## NaAlSe2 in I4/mcm, (100) surface, 11.3 Å film
hybrid DFT (HSE06) results
computed band gap: 3.3 eV

## (101)-oriented Mg$_2$Sc$_2$Zr surface in I4/mmm, #139, 9.5 Å film
v2-sregTM results
computed band gap: 0.0 eV